Calculated properties

[RPBE] NiGeSb (P21/c), (100) surface: RPBE-calculated hydrogen adsorption energy ΔE_H* = 0.09 eV, DFT-RPBE CO adsorption energy = -0.80 eV, DFT-RPBE adsorption energy of atomic hydrogen minus that of CO = 0.90 eV
[RPBE] La₃Ni₂B₂N₃ (I4/mmm, No. 139), (001) facet: RPBE-calculated hydrogen adsorption energy ΔE_H* = -0.18 eV, DFT-RPBE CH₃ adsorption energy = 0.94 eV, DFT-RPBE adsorption energy of atomic hydrogen minus that of CH₃ = -1.12 eV
[RPBE] MnCo₄ZnGe₂ (P4/mmm, No. 123), (100) facet: RPBE-calculated hydrogen adsorption energy ΔE_H* = -0.72 eV, RPBE-calculated nitrogen adsorption energy ΔE_N* = -0.91 eV, difference in energy of adsorption (H minus N) at the GGA-RPBE level = 0.19 eV
[RPBE] Mn₃InC (Pm3̄m, No. 221), (100) facet: RPBE-calculated hydrogen adsorption energy ΔE_H* = -0.03 eV, DFT-RPBE CH₃ adsorption energy = 0.99 eV, DFT-RPBE adsorption energy of atomic hydrogen minus that of CH₃ = -1.02 eV
[RPBE] B20 PtAl (P2₁3, No. 198), (100) facet: RPBE-calculated hydrogen adsorption energy ΔE_H* = -0.09 eV, DFT-RPBE CO adsorption energy = -1.07 eV, DFT-RPBE adsorption energy of atomic hydrogen minus that of CO = 0.98 eV
[RPBE] 1T-ZrTe₂, (0001) facet: RPBE-calculated hydrogen adsorption energy ΔE_H* = 0.96 eV, DFT-RPBE CO adsorption energy = -0.01 eV, DFT-RPBE adsorption energy of atomic hydrogen minus that of CO = 0.97 eV
[RPBE] Ni11Bi3As10 (R-3m), (0001) surface: RPBE-calculated hydrogen adsorption energy ΔE_H* = 0.57 eV
[RPBE] CoCuGa3 (P-3m1), (11-20) surface: RPBE-calculated hydrogen adsorption energy ΔE_H* = -0.20 eV
[RPBE] Ta₃WB₄ (Amm2, No. 38), (001) facet: RPBE-calculated hydrogen adsorption energy ΔE_H* = -0.10 eV, DFT-RPBE OH adsorption energy = -0.37 eV, DFT-RPBE adsorption energy of atomic hydrogen minus that of OH = 0.28 eV
[RPBE] YPtIn (P6̄2m, No. 189), (112̄1) facet: RPBE-calculated hydrogen adsorption energy ΔE_H* = -0.38 eV
[RPBE] La₂Pt₂InSnGe₂ (Amm2, No. 38), (113) facet: RPBE-calculated hydrogen adsorption energy ΔE_H* = -0.04 eV, DFT-RPBE CH₃ adsorption energy = 0.74 eV, DFT-RPBE adsorption energy of atomic hydrogen minus that of CH₃ = -0.77 eV
[RPBE] Ti2Nb2CuZn (Pmma), (001) surface: RPBE-calculated hydrogen adsorption energy ΔE_H* = -0.46 eV, DFT-RPBE CH₃ adsorption energy = 1.06 eV, DFT-RPBE adsorption energy of atomic hydrogen minus that of CH₃ = -1.52 eV
[RPBE] VRh (Cmmm, No. 65), (110) facet: RPBE-calculated hydrogen adsorption energy ΔE_H* = -0.68 eV, RPBE-calculated nitrogen adsorption energy ΔE_N* = -1.32 eV, difference in energy of adsorption (H minus N) at the GGA-RPBE level = 0.64 eV
[RPBE] BaNiGe (Pnma), (001) surface: RPBE-calculated hydrogen adsorption energy ΔE_H* = -0.13 eV
[RPBE] CoNi₂Cu₂ (I4/mmm, No. 139), (001) facet: RPBE-calculated hydrogen adsorption energy ΔE_H* = -0.02 eV, DFT-RPBE CO adsorption energy = -0.61 eV, DFT-RPBE adsorption energy of atomic hydrogen minus that of CO = 0.59 eV
[RPBE] NdRhSn₃ (I4mm, No. 107), (100) facet: RPBE-calculated hydrogen adsorption energy ΔE_H* = -0.19 eV, DFT-RPBE CH₃ adsorption energy = 1.11 eV, DFT-RPBE adsorption energy of atomic hydrogen minus that of CH₃ = -1.30 eV
[RPBE] TiNbPd₈ (R3̄m, No. 166), (0001) facet: RPBE-calculated hydrogen adsorption energy ΔE_H* = -0.32 eV, DFT-RPBE OH adsorption energy = 0.97 eV, DFT-RPBE adsorption energy of atomic hydrogen minus that of OH = -1.30 eV
[RPBE] Mg₂RhPd (Pmma, No. 51), (001) facet: RPBE-calculated hydrogen adsorption energy ΔE_H* = -0.14 eV, DFT-RPBE CO adsorption energy = -1.05 eV, DFT-RPBE adsorption energy of atomic hydrogen minus that of CO = 0.91 eV
[RPBE] ErNi₂Ge₂ (I4/mmm, No. 139), (103) facet: RPBE-calculated hydrogen adsorption energy ΔE_H* = 0.14 eV, DFT-RPBE CH₃ adsorption energy = 0.86 eV, DFT-RPBE adsorption energy of atomic hydrogen minus that of CH₃ = -0.71 eV
[RPBE] UCoAs₂ (P4/nmm, No. 129), (001) facet: RPBE-calculated hydrogen adsorption energy ΔE_H* = 0.12 eV, DFT-RPBE CO adsorption energy = -1.32 eV, DFT-RPBE adsorption energy of atomic hydrogen minus that of CO = 1.44 eV
[RPBE] NiIn2 (Fm-3m), (111) surface: RPBE-calculated hydrogen adsorption energy ΔE_H* = -0.06 eV, DFT-RPBE CO adsorption energy = -1.07 eV, DFT-RPBE adsorption energy of atomic hydrogen minus that of CO = 1.01 eV
[RPBE] Mo₅Ge₃ (I4/mcm, No. 140), (110) facet: RPBE-calculated hydrogen adsorption energy ΔE_H* = -0.48 eV
[RPBE] SrCoN (Cmcm, No. 63), (110) facet: RPBE-calculated hydrogen adsorption energy ΔE_H* = -0.08 eV
[RPBE] L12 Pt₃Ga, (111) facet: RPBE-calculated hydrogen adsorption energy ΔE_H* = -0.51 eV, RPBE-calculated sulfur adsorption energy ΔE_S* = -1.32 eV, difference in energy of adsorption (H minus S) at the GGA-RPBE level = 0.81 eV
[RPBE] Ni₂RuZnGa₂ (P4/mmm, No. 123), (110) facet: RPBE-calculated hydrogen adsorption energy ΔE_H* = -0.51 eV, DFT-RPBE CH₃ adsorption energy = 0.89 eV, DFT-RPBE adsorption energy of atomic hydrogen minus that of CH₃ = -1.40 eV
[RPBE] MgRuSi (P4/nmm, No. 129), (001) facet: RPBE-calculated hydrogen adsorption energy ΔE_H* = -0.31 eV, DFT-RPBE CH₃ adsorption energy = 0.44 eV, DFT-RPBE adsorption energy of atomic hydrogen minus that of CH₃ = -0.75 eV
[RPBE] GdNi₅ (P6/mmm, No. 191), (0001) facet: RPBE-calculated hydrogen adsorption energy ΔE_H* = -0.76 eV, RPBE-calculated nitrogen adsorption energy ΔE_N* = -0.47 eV, difference in energy of adsorption (H minus N) at the GGA-RPBE level = -0.29 eV
[RPBE] TiNbC₂ (R3̄m, No. 166), (101̄4) facet: RPBE-calculated hydrogen adsorption energy ΔE_H* = 0.11 eV, DFT-RPBE OH adsorption energy = 0.06 eV, DFT-RPBE adsorption energy of atomic hydrogen minus that of OH = 0.05 eV
[RPBE] YPtZn (Pnma, No. 62), (210) facet: RPBE-calculated hydrogen adsorption energy ΔE_H* = -0.23 eV
[RPBE] YPtAl (Pnma), (101) surface: RPBE-calculated hydrogen adsorption energy ΔE_H* = -0.47 eV
[RPBE] Er₂Rh₃Ge (R3̄m, No. 166), (011̄2) facet: RPBE-calculated hydrogen adsorption energy ΔE_H* = -0.83 eV, DFT-RPBE CH₃ adsorption energy = 0.64 eV, DFT-RPBE adsorption energy of atomic hydrogen minus that of CH₃ = -1.47 eV
[RPBE] Pt₅AlP (P4/mmm, No. 123), (001) facet: RPBE-calculated hydrogen adsorption energy ΔE_H* = -0.30 eV